Simulation summary

Within DFT (r2SCAN), an In atom (with a share of the trapped electrons; neighbours O at 2.07, 2.18 and 2.38 Å; nearest metal Ga at 2.81 Å; 4.03 Å from the defect) at an O vacancy holding one H (charge -1; as H on metal; the missing O was bonded to 3 In and 1 Zn; nearest metals In at 2.1 Å, Zn at 2.3 Å, In at 2.5 Å, In at 2.8 Å and Ga at 3.0 Å) in non-crystalline InGaZnO<sub>4</sub> (remark: not checked against measurements; a learned potential made the glass; it may ionize in a larger cell; metals trap two of the electrons, and in HSE06 such forms are almost never as stable as charge +1; includes a lasting rearrangement of the glass; without the cell's charged background, about 0.2 eV higher per unit of positive charge; with the core hole its sign may differ) is found to have an initial-state In 1s binding-energy shift (relative to its element's mean in the defect-free film) of 0.16 eV and an initial-state In 1s binding-energy shift (relative to the same atom without the defect) of 0.27 eV.